crystal, system, method, remark, result
otherwise clean 2×1-reconstructed Ge(001) under an in-plane strain of +1.5%, "reaction BH2* → BH* + H* (decomposition of an adsorbed fragment; the group's H moves to a surface Ge atom that is three or more bonds from its site, and its B atom bonds to a surface Ge atom that is bonded to its site) at the two atoms of one dimer (Ge-BH2 and Ge-H), periodic surface cell, 2.64 nm²", r2SCAN+rVV10, the surface rearranged as it relaxed, H-Ge bond length of the newly formed bond in the product 1.55 angstrom; B-Ge bond length of the newly formed bond in the product 2.03 angstrom
otherwise clean 1 ML Ge/Si(001)-(2×1), "reaction GeH2* → GeH* + H* (decomposition of an adsorbed fragment; the group's H moves to a surface Ge atom that is bonded to its site) bridging neighbouring atoms of two dimers in one row (Ge and Ge), periodic surface cell, 2.36 nm²", r2SCAN+rVV10, the reference surface relaxed to a lower form, H-Ge bond length of the newly formed bond in the product 1.54 angstrom